DFT results

At the DD-PBE0 level, neutral antisite gallium on the aluminum sublattice (site 3 of 3) in rhombohedral Al₃Ga₃InN₇ in No. 160 (42-atom cell) shows a calculated largest spacing between adjacent energy levels near the Fermi level of 2.520 eV and a calculated highest occupied to lowest unoccupied eigenvalue gap of 2.520 eV.
According to DFT (PBEsol), substitutional rhenium on the molybdenum site in rhombohedral AlAgMo₃Nb₃ in No. 146 (8.33% Re) has a mean density of states in a window of roughly ±0.4 eV centred on EF of 1.007 states/eV per atom.
According to HSE06 hybrid DFT, monoclinic Y₄N₂S₂Se(010) surface in No. 12 (5.7 Å film) has an average nearest-neighbor distance of 2.353 angstrom, a height difference between the highest and lowest nuclei in the film of 4.281 angstrom and a shortest interatomic contact of 2.074 angstrom.
At the HSE12s level, substitutional selenium on the bismuth site in monoclinic Bi₂Ba₅O₂ in No. 12 (1 in 8) shows a calculated largest spacing between adjacent energy levels near the Fermi level of 0.902 eV, a calculated highest occupied to lowest unoccupied eigenvalue gap of 0.184 eV, a net spin magnetic moment per cell of 1 Bohr magnetons and a maximum spin magnetic moment on a single atom of 0.032 Bohr magnetons.